First-principles data

bare Ru(0001), surface Ru atom (bonded to 9 Ru, and to Sn of the adsorbate; level with the adsorbate-free surface's top heavy atom; one of 2 alike) beside reacted SnCl4 (split into Sn (on Ru) and 4 × Cl (on Ru)), coverage 0.99 per nm²; RPBE ΔSCF on r2SCAN+rVV10 geometries (remark: its lab check passed, but had no case like this; other products may be lower); core-level Ru 3d5/2 binding energy (from the Fermi level, calibrated to one measured line) 279.48 eV; core-level Ru 3d5/2 binding-energy shift (relative to the substrate's own line) -0.51 eV